| compound | symmetry | case | method | remark | isotropic ⁵⁷Fe hyperfine coupling a [MHz] | axial ⁵⁷Fe hyperfine coupling b (A∥ = a + 2b) [MHz] |
|---|---|---|---|---|---|---|
| diamond cubic Si | Fd3̄m | iron interstitial next to a hydrogen interstitial, charge +2, spin 3/2, about Cs symmetry, nucleus: Fe with 10 Si at 2.42 to 2.81 Å, part of the defect and with the most spin | r²SCAN on HSE06 geometries | transition-metal guests' couplings missed their lab check; the orbital term is left out, and may be large | -9.95 | -1.28 |